Compound	System	Theory	Remark	Result
H/Ir(110) (fcc) with one H adatom per cell	surface cell area 125 Å²	PBEsol + spin-orbit coupling + Boltzmann transport	the same calculation in r2SCAN missed its lab check	diffuseness 1 - p of electron scattering (share of drift momentum lost, 0 if specular) 0.484; added resistivity times thickness per surface of a thick film (averaged over current directions) 3.55 μΩ cm nm; added resistivity times thickness per surface of a thick film (current along [1-10]) 2.73 μΩ cm nm; added resistivity times thickness per surface of a thick film (current along [001]) 4.38 μΩ cm nm; diffuse-scattering cross-section per defect 6.0 Å²; rise in resistivity times thickness over the clean surface's, scaled to one defect per nm² 0.44 μΩ cm nm
fcc Rh(100) with a flat, clean surface	116 Å² surface cell	PBEsol + Boltzmann transport	the same calculation in r2SCAN missed its lab check	diffuseness 1 - p of electron scattering (share of drift momentum lost, 0 if specular) 0.380; added resistivity times thickness per surface of a thick film 2.55 μΩ cm nm; diffuseness 1 - p of electron scattering (share of drift momentum lost, 0 if specular) (before relaxation) 0.405; added resistivity times thickness per surface of a thick film (if it were fully diffuse) 6.70 μΩ cm nm
bcc Mo(211) surface with one Al adatom per surface cell	surface cell area 146 Å²	r²SCAN + Boltzmann transport	this method missed its lab check	diffuseness 1 - p of electron scattering (share of drift momentum lost, 0 if specular) 0.572; added resistivity times thickness per surface of a thick film (averaged over current directions) 6.56 μΩ cm nm; added resistivity times thickness per surface of a thick film (current along [1-1-1]) 5.79 μΩ cm nm; added resistivity times thickness per surface of a thick film (current along [01-1]) 7.34 μΩ cm nm; diffuse-scattering cross-section per defect 27.5 Å²; rise in resistivity times thickness over the clean surface's, scaled to one defect per nm² 3.16 μΩ cm nm
hcp Ru(11-20) roughened by a two-layer-high mound of about one monolayer of its own atoms	surface cell area 80 Å²	PBEsol + Boltzmann transport	the same calculation in r2SCAN missed its lab check	diffuseness 1 - p of electron scattering (share of drift momentum lost, 0 if specular) 0.802; added resistivity times thickness per surface of a thick film (averaged over current directions) 6.21 μΩ cm nm; added resistivity times thickness per surface of a thick film (current along [0001]) 3.60 μΩ cm nm; added resistivity times thickness per surface of a thick film (current along [1-100]) 8.81 μΩ cm nm
NiAl(110) (CsCl structure type) with a single Ta atom adsorbed per surface supercell	surface cell area 93 Å²	PBEsol + Boltzmann transport	the same calculation in r2SCAN missed its lab check on pure metals	diffuseness 1 - p of electron scattering (share of drift momentum lost, 0 if specular) 0.644; added resistivity times thickness per surface of a thick film (averaged over current directions) 8.86 μΩ cm nm; added resistivity times thickness per surface of a thick film (current along [001]) 6.40 μΩ cm nm; added resistivity times thickness per surface of a thick film (current along [1-10]) 11.33 μΩ cm nm; diffuse-scattering cross-section per defect 41.9 Å²; rise in resistivity times thickness over the clean surface's, scaled to one defect per nm² 5.77 μΩ cm nm
fcc Cu(331) with a flat, clean surface	primitive surface cell	r²SCAN + Boltzmann transport	this method missed its lab check	diffuseness 1 - p of electron scattering (share of drift momentum lost, 0 if specular) 0.337; added resistivity times thickness per surface of a thick film (averaged over current directions) 4.29 μΩ cm nm; added resistivity times thickness per surface of a thick film (current along [1-10]) 1.48 μΩ cm nm; added resistivity times thickness per surface of a thick film (current along [11-6]) 7.10 μΩ cm nm; diffuseness 1 - p of electron scattering (share of drift momentum lost, 0 if specular) (before relaxation) 0.339; added resistivity times thickness per surface of a thick film (if it were fully diffuse) 12.72 μΩ cm nm
O/Al(111) (fcc) with one O adatom per cell	surface cell area 111 Å²	PBEsol + Boltzmann transport	the same calculation in r2SCAN missed its lab check	diffuseness 1 - p of electron scattering (share of drift momentum lost, 0 if specular) 0.623; added resistivity times thickness per surface of a thick film 5.57 μΩ cm nm; diffuse-scattering cross-section per defect 14.8 Å²; rise in resistivity times thickness over the clean surface's, scaled to one defect per nm² 1.32 μΩ cm nm
Al-terminated θ-CuAl2(110) with 8.0 O atoms per nm², deposited at random and annealed	mean of 2 samples, cut with its top layer 1.35 Å above the next (Al) layer, termination variant 1, 163 Å² surface cell	r²SCAN + Boltzmann transport	this method missed its lab check on pure metals	diffuseness 1 - p of electron scattering (share of drift momentum lost, 0 if specular) 0.759; added resistivity times thickness per surface of a thick film (averaged over current directions) 9.93 μΩ cm nm; added resistivity times thickness per surface of a thick film (current along [001]) 9.82 μΩ cm nm; added resistivity times thickness per surface of a thick film (current along [1-10]) 10.04 μΩ cm nm
bcc W(110) roughened by a half-monolayer strip of its own atoms between two straight steps	steps about 12.9 Å apart, 71 Å² surface cell	PBEsol + Boltzmann transport	the same calculation in r2SCAN missed its lab check	diffuseness 1 - p of electron scattering (share of drift momentum lost, 0 if specular) 0.525; added resistivity times thickness per surface of a thick film (averaged over current directions) 7.04 μΩ cm nm; added resistivity times thickness per surface of a thick film (current along [1-1-1], parallel to the steps) 4.91 μΩ cm nm; added resistivity times thickness per surface of a thick film (current along [1-12], across the steps) 9.19 μΩ cm nm
IrAl(110) (CsCl structure type) with a single O atom adsorbed per surface supercell	surface cell area 101 Å²	PBEsol + spin-orbit coupling + Boltzmann transport	the same calculation in r2SCAN missed its lab check on pure metals; a wider cell would probably scatter more	diffuseness 1 - p of electron scattering (share of drift momentum lost, 0 if specular) 0.266; added resistivity times thickness per surface of a thick film (averaged over current directions) 11.55 μΩ cm nm; added resistivity times thickness per surface of a thick film (current along [001]) 6.32 μΩ cm nm; added resistivity times thickness per surface of a thick film (current along [1-10]) 16.64 μΩ cm nm; diffuse-scattering cross-section per defect 7.3 Å²; rise in resistivity times thickness over the clean surface's, scaled to one defect per nm² 3.18 μΩ cm nm
C54 TiSi2(001) with 8.3 O atoms per nm², deposited at random and annealed	mean of 2 samples, 157 Å² surface cell, with a the shortest axis and c the longest	r²SCAN + Boltzmann transport	this method missed its lab check on pure metals; the bare face reconstructs in this cell	diffuseness 1 - p of electron scattering (share of drift momentum lost, 0 if specular) 0.809; added resistivity times thickness per surface of a thick film (averaged over current directions) 13.28 μΩ cm nm; added resistivity times thickness per surface of a thick film (current along [100]) 14.51 μΩ cm nm; added resistivity times thickness per surface of a thick film (current along [010]) 12.05 μΩ cm nm
Co-terminated fluorite CoSi2(210) with a flat, clean surface	primitive surface cell	LAK + Boltzmann transport	the same calculation in r2SCAN missed its lab check on pure metals	diffuseness 1 - p of electron scattering (share of drift momentum lost, 0 if specular) 0.708; added resistivity times thickness per surface of a thick film (averaged over current directions) 12.17 μΩ cm nm; added resistivity times thickness per surface of a thick film (current along [001]) 12.03 μΩ cm nm; added resistivity times thickness per surface of a thick film (current along [1-20]) 12.30 μΩ cm nm; diffuseness 1 - p of electron scattering (share of drift momentum lost, 0 if specular) (before relaxation) 0.648; added resistivity times thickness per surface of a thick film (if it were fully diffuse) 17.20 μΩ cm nm
atomically smooth, adsorbate-free Si-terminated RuSi(100) with the CsCl structure	primitive surface mesh	PBEsol + Boltzmann transport	the same calculation in r2SCAN missed its lab check on pure metals	diffuseness 1 - p of electron scattering (share of drift momentum lost, 0 if specular) 0.677; added resistivity times thickness per surface of a thick film 21.23 μΩ cm nm; diffuseness 1 - p of electron scattering (share of drift momentum lost, 0 if specular) (before relaxation) 0.816; added resistivity times thickness per surface of a thick film (if it were fully diffuse) 31.36 μΩ cm nm
Al3Zr(111) (AuCu3 structure type) with 1 O_ads per cell	surface cell area 116 Å²	PBEsol + Boltzmann transport	the same calculation in r2SCAN missed its lab check on pure metals; a wider cell would probably scatter more	diffuseness 1 - p of electron scattering (share of drift momentum lost, 0 if specular) 0.552; added resistivity times thickness per surface of a thick film 9.52 μΩ cm nm; diffuse-scattering cross-section per defect 4.5 Å²; rise in resistivity times thickness over the clean surface's, scaled to one defect per nm² 0.77 μΩ cm nm
CsCl-type ScAl(110) with 16.3 O atoms/nm², randomly deposited and annealed	arithmetic mean, n = 2 samples, simulation cell 128 Å² in area	LAK + Boltzmann transport	the same calculation in r2SCAN missed its lab check on pure metals; the bare face reconstructs in this cell	diffuseness 1 - p of electron scattering (share of drift momentum lost, 0 if specular) 0.440; added resistivity times thickness per surface of a thick film (averaged over current directions) 16.91 μΩ cm nm; added resistivity times thickness per surface of a thick film (current along [001]) 16.53 μΩ cm nm; added resistivity times thickness per surface of a thick film (current along [1-10]) 17.28 μΩ cm nm